monoclinic zirconium dioxide (#14), Zr vacancy, charge -1, spin 1/2, about C1 symmetry, nucleus: O with 2 Zr at 1.92 to 1.97 Å, 2.57 Å from the atom with the most spin by r2SCAN on HSE06 geometries (remark: the state is in doubt) => ¹⁷O NQCC 1.24 MHz, atomic spin population (Voronoi partitioning) 0.025 electrons
COOH* → CO* + OH* on Si-terminated RhSi(011) (MnP-type, b < a < c) by rev-vdW-DF2 (remark: not checked against measurements) => reaction energy at infinite separation of the adsorbed species -0.87 eV
freestanding HfO2 membrane with (101) faces and 8 cation layers, derived from the polar oIII polymorph (Pca2_1), polar axis c, in-plane lattice relaxed, with areas as cut, with 1 × (OH⁻ added on the positive face and H⁺ added on the negative face) per 36 Å² cell by r2SCAN on r2SCAN+rVV10 geometries (remark: not checked against measurements; rough, as the bare film leaves this phase) => energy of reaction of the pristine film with H2O, per charge pair formed on its faces (negative if exothermic) 0.049 eV
free-standing pentagonal PdSe2 ML with Rh on one Pd site by dielectric-dependent range-separated hybrid r2SCAN (remark: such values missed their lab check) => (0/-1) charge transition level above the VBM 1.76 eV, (0/-1) charge transition level below the CBM 1.04 eV, charge-state transition energy E(0/-1) on the absolute vacuum scale -4.53 eV
TiSi2 (Cmcm), randomly placed Ti vacancies, 3.0 per 100 lattice sites, or 9% of the Ti sites by DFT-PBEsol => typical d_NN(Ti–Ti) 3.23 Å, typical shortest Ti–Si distance for each Ti atom 2.55 Å, typical d_NN(Si–Si) 2.43 Å
Si0.5Ge0.5(100)-(2×1), with one Cl on each dimer atom, etch step (*Ge)(*Si)SiCl2 → the surface without it + SiCl2(g) (SiCl2 leaving; once the site has reacted with 1 HCl), lateral cell area of 1.22 nm² by r2SCAN+rVV10 (remark: not checked against measurements; includes the strain of a crowded layer; one random arrangement of the alloy; the product is barely a minimum) => surface reaction energy before product desorption 2.15 eV
neutral Xe atom interacting with a neutral La atom in vacuum, lowest electronic state found, unrestricted calculation by scalar-relativistic CCSD(T) (remark: unlike r2SCAN's) => number of excess majority-spin electrons at a distance of 3 Å 1, number of excess majority-spin electrons at a distance of 3.25 Å 1, number of excess majority-spin electrons at a distance of 3.5 Å 1, number of excess majority-spin electrons at a distance of 3.75 Å 1
W at the (10-12)[1-210] symmetric tilt boundary in hexagonal close-packed Ru, dopant on Ru site, 5.84 dopant atoms/nm² by DFT (r2SCAN) => minimum W–Ru separation 2.57 Å, minimum W-W internuclear distance 2.70 Å, tungsten solute charge by Bader partitioning 0.70 e, grain boundary expansion relative to the clean boundary, measured along the boundary normal 0.05 Å